Computed values

formula	case	functional	remark	result
reaction Ru(tmm)(CO)3* → Ru(tmm)(CO)2* + CO* on Ru(0001) precovered with 1.9 tmm per nm²	1.59 nm² cell, tmm: trimethylenemethane	harmonic transition-state theory on RPBE//rev-vdW-DF2	may be too fast, as any rise to the separated fragments isn't counted	log₁₀ of the forward rate constant k$_f$ (s⁻¹) at 200 °C 12.3; log₁₀ of the forward rate constant k$_f$ (s⁻¹) at 300 °C 12.4; log₁₀ of the forward rate constant k$_f$ (s⁻¹) at 400 °C 12.4; log10(reaction probability per collision from the gas) at 300 °C, site blocking by the layer ignored -4.5
dissociation of adsorbed AlH(CH$_3$)Br into Al(CH$_3$)Br* and H* on Al-terminated Al$_3$Ta(110)	-	harmonic transition-state theory on rev-vdW-DF2	this method missed its lab check on barriers	log₁₀ of the forward rate constant k$_f$ (s⁻¹) at 200 °C 7.0; log₁₀ of the forward rate constant k$_f$ (s⁻¹) at 300 °C 8.2; log₁₀ of the forward rate constant k$_f$ (s⁻¹) at 400 °C 9.1; log₁₀ of the surface reaction probability per collision from the gas phase at 300 °C 0.0
CH$_3$N(CH)CH$_2$CN(CH$_3$)CH$_3$* dissociation to CH$_3$N(CH)CH$_2$CN(CH$_2$)CH$_3$* + H* at the (0001) surface of cobalt	-	harmonic transition-state theory on optB88-vdW//rev-vdW-DF2	the same calculation in rev-vdW-DF2 missed its lab check on barriers	log₁₀ of the forward rate constant k$_f$ (s⁻¹) at 200 °C 4.3; log₁₀ of the forward rate constant k$_f$ (s⁻¹) at 300 °C 5.8; log₁₀ of the forward rate constant k$_f$ (s⁻¹) at 400 °C 6.9; log10(k$_{rev}$/s⁻¹) at 300 °C, per site at unit coverages 5.5
reaction Ir(MeCp)(chd)* → Ir(cyclo[CH2CHCHCHCHCH])(MeCp)* + H* on Ir(111) precovered with 3.7 NH per nm²	1.61 nm² cell, chd: 1,3-cyclohexadiene	harmonic transition-state theory on optB88-vdW//rev-vdW-DF2	the same calculation in rev-vdW-DF2 missed its lab check on clean surfaces' barriers; the barrier may be too high, as the path starts above the reactants' lowest state; the layer rearranges into a higher form than its reference, and a lower one may exist; the search may have missed a lower arrangement of the layer; may be too fast, as any rise to the separated fragments isn't counted	log₁₀ of the forward rate constant k$_f$ (s⁻¹) at 200 °C -1.0; log₁₀ of the forward rate constant k$_f$ (s⁻¹) at 300 °C 1.4; log₁₀ of the forward rate constant k$_f$ (s⁻¹) at 400 °C 3.0; log10(reaction probability per collision from the gas) at 300 °C, site blocking by the layer ignored -6.9
the reaction SiClF3* → SiClF2* + F* on Si-terminated tetragonal WSi2(112)	-	harmonic transition-state theory on RPBE//rev-vdW-DF2	the reactant is unbound in this method, so this means little	log₁₀ of the forward rate constant k$_f$ (s⁻¹) at 200 °C 2.4; log₁₀ of the forward rate constant k$_f$ (s⁻¹) at 300 °C 4.0; log₁₀ of the forward rate constant k$_f$ (s⁻¹) at 400 °C 5.2
CHCHC* dissociation into CHC* and CH* on Mo(321)	-	harmonic transition-state theory on optB88-vdW//rev-vdW-DF2	the same calculation in rev-vdW-DF2 missed its lab check on barriers	log₁₀ of the forward rate constant k$_f$ (s⁻¹) at 200 °C 2.9; log₁₀ of the forward rate constant k$_f$ (s⁻¹) at 300 °C 4.7; log₁₀ of the forward rate constant k$_f$ (s⁻¹) at 400 °C 6.0; log10(k$_{rev}$/s⁻¹) at 300 °C, per site at unit coverages 1.3
CF$_2$O* dissociation to CF$_2$* + O* at the (211) surface of rhodium	-	harmonic transition-state theory on rev-vdW-DF2	this method missed its lab check on barriers	log₁₀ of the forward rate constant k$_f$ (s⁻¹) at 200 °C 4.1; log₁₀ of the forward rate constant k$_f$ (s⁻¹) at 300 °C 5.7; log₁₀ of the forward rate constant k$_f$ (s⁻¹) at 400 °C 6.8; log10(k$_{rev}$/s⁻¹) at 300 °C, per site at unit coverages 2.7; log₁₀ of the surface reaction probability per collision from the gas phase at 300 °C -4.2
reaction (MeCp)* → cyclo[C(CH2)CHCHCHCH]* + H* on Si-terminated PtSi(011) (axes b < a < c)	-	harmonic transition-state theory on RPBE//rev-vdW-DF2	the barrier may be too low, as DFT didn't follow the whole path	log₁₀ of the forward rate constant k$_f$ (s⁻¹) at 200 °C 5.1; log₁₀ of the forward rate constant k$_f$ (s⁻¹) at 300 °C 6.6; log₁₀ of the forward rate constant k$_f$ (s⁻¹) at 400 °C 7.6; log10(k$_{rev}$/s⁻¹) at 300 °C, per site at unit coverages 1.0
cyclo[CH$_2$CH$_2$CH$_2$CH$_2$CH$_2$CH$_2$CHCH]* → cyclo[CH$_2$CH$_2$CH$_2$CHCH$_2$CH$_2$CHCH]* + H* on Cu(111)	-	harmonic transition-state theory on r2SCAN+rVV10//rev-vdW-DF2	the same calculation in rev-vdW-DF2 missed its lab check on barriers	log₁₀ of the forward rate constant k$_f$ (s⁻¹) at 200 °C -2.2; log₁₀ of the forward rate constant k$_f$ (s⁻¹) at 300 °C 0.4; log₁₀ of the forward rate constant k$_f$ (s⁻¹) at 400 °C 2.3; log10(k$_{rev}$/s⁻¹) at 300 °C, per site at unit coverages 7.9; log₁₀ of the surface reaction probability per collision from the gas phase at 300 °C -7.6
the reaction WH2Cp2* → WH2(cyclo[CCHCHCHCH])(Cp)* + H* on W(110)	-	harmonic transition-state theory on RPBE//rev-vdW-DF2	it probably has a faster way to split	log₁₀ of the forward rate constant k$_f$ (s⁻¹) at 200 °C 6.3; log₁₀ of the forward rate constant k$_f$ (s⁻¹) at 300 °C 7.6; log₁₀ of the forward rate constant k$_f$ (s⁻¹) at 400 °C 8.5; log10(k$_{rev}$/s⁻¹) at 300 °C, per site at unit coverages -0.5; log₁₀ of the surface reaction probability per collision from the gas phase at 300 °C 0.0
reaction Al(iPr-amd)Cl* → AlCl* + iPr-amd* on Al/Co-terminated CoAl(110)	iPr-amd: N,N'-diisopropylacetamidinate	harmonic transition-state theory on rev-vdW-DF2	this method missed its lab check on barriers; the program warned about an electronic state	log₁₀ of the forward rate constant k$_f$ (s⁻¹) at 200 °C 3.6; log₁₀ of the forward rate constant k$_f$ (s⁻¹) at 300 °C 4.9; log₁₀ of the forward rate constant k$_f$ (s⁻¹) at 400 °C 5.8
the reaction (Cp)* → CHCHCHCHCH* on Al-terminated θ-CuAl2(001)	-	harmonic transition-state theory on rev-vdW-DF2	this method missed its lab check on barriers	log₁₀ of the forward rate constant k$_f$ (s⁻¹) at 200 °C -2.7; log₁₀ of the forward rate constant k$_f$ (s⁻¹) at 300 °C -0.2; log₁₀ of the forward rate constant k$_f$ (s⁻¹) at 400 °C 1.7; log10 k$_r$ (s⁻¹) for the reverse reaction at 300 °C 1.1
the reaction Ti(N(CH3)2)Cl2* → Ti(N(CH3)2)Cl* + Cl* on Si-terminated C54-TiSi2(111)	-	harmonic transition-state theory on rev-vdW-DF2	this method missed its lab check on barriers	log₁₀ of the forward rate constant k$_f$ (s⁻¹) at 200 °C 7.6; log₁₀ of the forward rate constant k$_f$ (s⁻¹) at 300 °C 8.4; log₁₀ of the forward rate constant k$_f$ (s⁻¹) at 400 °C 9.0; log10(k$_{rev}$/s⁻¹) at 300 °C, per site at unit coverages 10.8
the reaction TaNI2* → TaI2* + N* on N-terminated ε-TaN(10-11)	-	harmonic transition-state theory on rev-vdW-DF2	this method missed its lab check on barriers	log₁₀ of the forward rate constant k$_f$ (s⁻¹) at 200 °C -2.2; log₁₀ of the forward rate constant k$_f$ (s⁻¹) at 300 °C 0.4; log₁₀ of the forward rate constant k$_f$ (s⁻¹) at 400 °C 2.3; log10(k$_{rev}$/s⁻¹) at 300 °C, per site at unit coverages 8.7
reaction Ti(CH3)Cp2* → Ti(CH3)(Cp)* + (Cp)* on Al-terminated Al3Ti(110)	-	harmonic transition-state theory on RPBE//rev-vdW-DF2	DFT didn't follow the whole path	log₁₀ of the forward rate constant k$_f$ (s⁻¹) at 200 °C 2.1; log₁₀ of the forward rate constant k$_f$ (s⁻¹) at 300 °C 4.2; log₁₀ of the forward rate constant k$_f$ (s⁻¹) at 400 °C 5.6; log10(k$_{rev}$/s⁻¹) at 300 °C, per site at unit coverages 0.9
decomposition CH$_3$CHNCH$_3$* → CH$_3$CNCH$_3$* + H* over MnP-structured RhSi (011), Si termination, axes b < a < c	-	harmonic transition-state theory on rev-vdW-DF2	this method missed its lab check on barriers	log₁₀ of the forward rate constant k$_f$ (s⁻¹) at 200 °C 5.6; log₁₀ of the forward rate constant k$_f$ (s⁻¹) at 300 °C 6.7; log₁₀ of the forward rate constant k$_f$ (s⁻¹) at 400 °C 7.5; log10(k$_{rev}$/s⁻¹) at 300 °C, per site at unit coverages 6.3; log₁₀ of the surface reaction probability per collision from the gas phase at 300 °C 0.0
surface reaction cyclo[C(CH$_2$CH$_3$)CH$_2$CH$_2$CH$_2$CH]* → cyclo[C(CH$_2$CH$_3$)CH$_2$CH$_2$CHCH]* + H* over the Al-terminated (100) plane of RuAl	-	harmonic transition-state theory on rev-vdW-DF2	this method missed its lab check on barriers	log₁₀ of the forward rate constant k$_f$ (s⁻¹) at 200 °C 4.8; log₁₀ of the forward rate constant k$_f$ (s⁻¹) at 300 °C 6.2; log₁₀ of the forward rate constant k$_f$ (s⁻¹) at 400 °C 7.3; log10(k$_{rev}$/s⁻¹) at 300 °C, per site at unit coverages 6.1; log₁₀ of the surface reaction probability per collision from the gas phase at 300 °C -3.2
the reaction CH3CHNC(CH3)NC(CH2)CH3* → CH3C(CH2)NC(CH3)NCCH3* + H* on Ni-terminated δ-Ni2Si(100) (axes b < a < c)	-	harmonic transition-state theory on r2SCAN+rVV10//rev-vdW-DF2	the same calculation in rev-vdW-DF2 missed its lab check on barriers	log₁₀ of the forward rate constant k$_f$ (s⁻¹) at 200 °C 4.8; log₁₀ of the forward rate constant k$_f$ (s⁻¹) at 300 °C 6.4; log₁₀ of the forward rate constant k$_f$ (s⁻¹) at 400 °C 7.5; log10(k$_{rev}$/s⁻¹) at 300 °C, per site at unit coverages 8.5; log₁₀ of the surface reaction probability per collision from the gas phase at 300 °C 0.0
Al(C$_2$H$_5$)$_3$(ads) → Al(C$_2$H$_5$)$_2$(ads) + C$_2$H$_5$(ads) on mixed-terminated (Al/Ni) NiAl(110)	-	harmonic transition-state theory on optB88-vdW//rev-vdW-DF2	the same calculation in rev-vdW-DF2 missed its lab check on barriers	log₁₀ of the forward rate constant k$_f$ (s⁻¹) at 200 °C 10.5; log₁₀ of the forward rate constant k$_f$ (s⁻¹) at 300 °C 11.0; log₁₀ of the forward rate constant k$_f$ (s⁻¹) at 400 °C 11.3; log10(k$_{rev}$/s⁻¹) at 300 °C, per site at unit coverages 8.5; log₁₀ of the surface reaction probability per collision from the gas phase at 300 °C 0.0
reaction Ru(dmbd)(CO)* → Ru(dmbd)* + CO* on Ru/Si-terminated CsCl-type RuSi(110)	dmbd: 2,3-dimethylbutadiene	harmonic transition-state theory on r2SCAN+rVV10//rev-vdW-DF2	the same calculation in rev-vdW-DF2 missed its lab check on barriers	log₁₀ of the forward rate constant k$_f$ (s⁻¹) at 200 °C 6.0; log₁₀ of the forward rate constant k$_f$ (s⁻¹) at 300 °C 7.1; log₁₀ of the forward rate constant k$_f$ (s⁻¹) at 400 °C 8.0; log10(k$_{rev}$/s⁻¹) at 300 °C, per site at unit coverages 7.4
reaction Ti(N(CH3)2)2(NH2)* → Ti(HN(CH3)2)(N(CH3)2)(NH)* on N/Ti-terminated TiN(100)	-	harmonic transition-state theory on rev-vdW-DF2	this method missed its lab check on barriers	log₁₀ of the forward rate constant k$_f$ (s⁻¹) at 200 °C -1.4; log₁₀ of the forward rate constant k$_f$ (s⁻¹) at 300 °C 1.2; log₁₀ of the forward rate constant k$_f$ (s⁻¹) at 400 °C 2.9; log10 k$_r$ (s⁻¹) for the reverse reaction at 300 °C 7.4
surface reaction cyclo[CH(O)CHCHCHCH](a) → CHCHCHCHCHO(a) on the Ni(111) facet	-	harmonic transition-state theory on RPBE//rev-vdW-DF2	-	log₁₀ of the forward rate constant k$_f$ (s⁻¹) at 200 °C 6.8; log₁₀ of the forward rate constant k$_f$ (s⁻¹) at 300 °C 8.0; log₁₀ of the forward rate constant k$_f$ (s⁻¹) at 400 °C 8.8; log10 k$_r$ (s⁻¹) for the reverse reaction at 300 °C 5.8
the reaction SiCl2I2* → SiClI2* + Cl* on Si-terminated NbSi2(10-12)	-	harmonic transition-state theory on r2SCAN+rVV10//rev-vdW-DF2	the same calculation in rev-vdW-DF2 missed its lab check on barriers; only an estimate, as no saddle converged	log₁₀ of the forward rate constant k$_f$ (s⁻¹) at 200 °C 9.5; log₁₀ of the forward rate constant k$_f$ (s⁻¹) at 300 °C 10.0; log₁₀ of the forward rate constant k$_f$ (s⁻¹) at 400 °C 10.4; log10(k$_{rev}$/s⁻¹) at 300 °C, per site at unit coverages -2.3; log₁₀ of the surface reaction probability per collision from the gas phase at 300 °C -1.6
CHNCH(a) → HCN(a) + CH(a) at the Si-terminated MoSi$_2$(112) surface, tetragonal polymorph	-	harmonic transition-state theory on r2SCAN+rVV10//rev-vdW-DF2	the same calculation in rev-vdW-DF2 missed its lab check on barriers; the surface itself rearranges	log₁₀ of the forward rate constant k$_f$ (s⁻¹) at 200 °C 0.8; log₁₀ of the forward rate constant k$_f$ (s⁻¹) at 300 °C 2.9; log₁₀ of the forward rate constant k$_f$ (s⁻¹) at 400 °C 4.4; log10(k$_{rev}$/s⁻¹) at 300 °C, per site at unit coverages -5.8